First-principles data

formula & symmetry & case & functional & remark & mean density of states in a window of roughly ±0.4 eV centred on E$_{F}$ [states/eV per atom] \\
\hline
TiCoSn & Pnma & Zn substituting for Sn, 1 in 8 & r2SCAN & doubtful: the average over energy may be far from the value at the Fermi level itself, and can even change the other way & 0.544 \\